{"compound": "bare Al(111)", "system": "C atom (bonded to 2 H, N and C; one of 4 alike) of intact adsorbed Hf(NEtMe)4, coverage 0.69 per nm²", "method": "PBEsol ΔSCF on r2SCAN+rVV10 geometries", "remark": "its lab check passed, but had no case like this", "core-level C 1s binding energy (from the Fermi level, calibrated to one measured line) [eV]": 286.03}
{"compound": "pristine copper (111) substrate", "system": "C atom (bonded to 2 H and 2 C) of intact adsorbed (3-dimethylaminopropyl)dimethylindium, coverage 1.14 × 10¹⁴ cm⁻²", "method": "RPBE ΔSCF on r2SCAN+rVV10 geometries", "remark": "its lab check passed, but had no case like this; partly dissociated, with a bond stretched by over 18%; at best metastable, as a reacted form is lower", "core-level C 1s binding energy (from the Fermi level, calibrated to one measured line) [eV]": 284.28}
{"compound": "fluorinated ZnO(10-10) (wurtzite) with F at 11.9 per nm²", "system": "C atom (bonded to 3 H and C) of intact adsorbed EtOH, coverage 0.75 × 10¹⁴ cm⁻²", "method": "r2SCAN ΔSCF on r2SCAN+rVV10 geometries", "remark": "its lab check passed, but had no case like this; the surface is metastable, as it has a lower form", "core-level C 1s binding energy (from the vacuum level of the adsorbate-free surface, calibrated to one measured line) [eV]": 290.83}
{"compound": "pristine iridium (111) substrate", "system": "C atom (in C5H7CuO2; bonded to H and 2 C) of the adsorbed product of the step Cu(acac)2 → Cu(acac)* + acac*, coverage 0.98 × 10¹⁴ cm⁻²", "method": "r2SCAN ΔSCF on r2SCAN+rVV10 geometries", "remark": "its lab check passed, but had no case like this; the product may have lower forms; the hole is probably overscreened in this small cell; a charge-transfer final state, so the main line may lie higher", "core-level C 1s binding energy (from the Fermi level, calibrated to one measured line) [eV]": 283.95}
{"compound": "(101)-oriented α-cristobalite SiO2 with a single-silanol surface concentration of 4.9 × 10¹⁴ cm⁻²", "system": "C atom (in a molecule with no bond to the surface; bonded to 2 H, C and S; one of 2 alike) of intact adsorbed Et2S, coverage 0.61 × 10¹⁴ cm⁻²", "method": "r2SCAN ΔSCF on r2SCAN+rVV10 geometries", "remark": "its lab check passed, but had no case like this", "core-level C 1s binding energy (from the vacuum level of the adsorbate-free surface, calibrated to one measured line) [eV]": 290.75}
{"compound": "pristine molybdenum (110) substrate", "system": "C atom (bonded to 3 H and Zn) of intact adsorbed ZnMe2, coverage 0.89 × 10¹⁴ cm⁻²", "method": "r2SCAN ΔSCF on r2SCAN+rVV10 geometries", "remark": "its lab check passed, but had no case like this; at best metastable, as a reacted form is lower", "core-level C 1s binding energy (from the Fermi level, calibrated to one measured line) [eV]": 283.25}
{"compound": "hydroxylated (-111) surface of monoclinic HfO2 with 2.3 terminal and 2.3 bridging OH groups per nm²", "system": "C atom (in C6H14O2Ti; bonded to 3 H and C; 2.4 Å above the adsorbate-free surface's top heavy atom; one of 2 alike) of the adsorbed product of the step O-H* + O-Ti(OiPr)3* → (O)2Ti(OiPr)2* + iPrOH (earlier: Ti(OiPr)4 binds at O-H and loses OiPr as iPrOH), coverage 0.76 × 10¹⁴ cm⁻²", "method": "HSE06 ΔSCF on r2SCAN+rVV10 geometries", "remark": "its lab check passed, but had no case like this; the product may have lower forms", "core-level C 1s binding energy (from the vacuum level of the adsorbate-free surface, calibrated to one measured line) [eV]": 289.43}
{"compound": "AlN(10-10) (clean surface)", "system": "C atom (in CH3; bonded to 3 H, and to Al of the surface) of reacted SiMe3(NHSiMe3) (split into C5H16NSi2 (on Al and N) and CH3 (on Al)), coverage 0.59 × 10¹⁴ cm⁻²", "method": "HSE06 ΔSCF on r2SCAN+rVV10 geometries", "remark": "its lab check passed, but had no case like this; other products may be lower", "core-level C 1s binding energy (from the vacuum level of the adsorbate-free surface, calibrated to one measured line) [eV]": 287.86}
{"compound": "amorphous Ta2O5 with 4.7 OH groups/nm²", "system": "C atom (in C4H14N2OZr; bonded to 3 H and N; one of 4 alike) of the adsorbed product of the step O-Zr(NMe2)3* + H2O → O-Zr(NMe2)2(OH)* + HNMe2 (earlier: Zr(NMe2)4 binds at O-H and loses NMe2 as HNMe2), coverage 0.79 × 10¹⁴ cm⁻²", "method": "r2SCAN ΔSCF on r2SCAN+rVV10 geometries", "remark": "its lab check passed, but had no case like this; one small patch, and a learned potential made the glass; the surface is metastable, as it has a lower form; one NMe2 had taken a further hydrogen beforehand, which the equation doesn't show; the product may have lower forms", "core-level C 1s binding energy (from the vacuum level of the adsorbate-free surface, calibrated to one measured line) [eV]": 290.59}
{"compound": "chlorinated α-Al2O3(0001), with 5.1 terminal Cl and 5.1 bridging OH per nm²", "system": "C atom (in C2H5Zn; bonded to 3 H and C) of the adsorbed product of the step O-H* + ZnEt2 → O-ZnEt* + C2H6, coverage 0.73 × 10¹⁴ cm⁻²", "method": "HSE06 ΔSCF on r2SCAN+rVV10 geometries", "remark": "its lab check passed, but had no case like this; the product may have lower forms", "core-level C 1s binding energy (from the vacuum level of the adsorbate-free surface, calibrated to one measured line) [eV]": 289.92}
{"compound": "InP(110) (clean surface)", "system": "C atom (bonded to H and 2 C; one of 3 alike) of intact adsorbed pyridine, coverage 0.68 × 10¹⁴ cm⁻²", "method": "PBEsol ΔSCF on r2SCAN+rVV10 geometries", "remark": "its lab check passed, but had no case like this; less sure, as electrons probably drifted into a level that the hole pulls down", "core-level C 1s binding energy (from the vacuum level of the adsorbate-free surface, calibrated to one measured line) [eV]": 290.39}
{"compound": "β-Si3N4(0001) surface with 6.0 F and 6.0 NH per nm²", "system": "C atom (in C2H5; bonded to 2 H and C, and to Si of the surface) of reacted AlEt3 (split into C4H10AlF (with F from the slab, on F) and C2H5 (on Si)), coverage 0.67 × 10¹⁴ cm⁻²", "method": "r2SCAN ΔSCF on r2SCAN+rVV10 geometries", "remark": "its lab check passed, but had no case like this; other products may be lower", "core-level C 1s binding energy (from the vacuum level of the adsorbate-free surface, calibrated to one measured line) [eV]": 289.35}